Calculated properties

formula; symmetry; case; theory; remark; lowest plasmon energy for the electric field along the most conductive direction or averaged over directions [eV]
Bi5Cu4S10; C2/m; wavelength: 555, thickness: 200; PBEsol, for the best-conducting or the mean polarisation; above a zero of ε1 at 0.69 eV that is too damped to count; 18.11
CsLa3Te4; P63/mmc; -; r²SCAN+rVV10, for the best-conducting or the mean polarisation; -; 1.28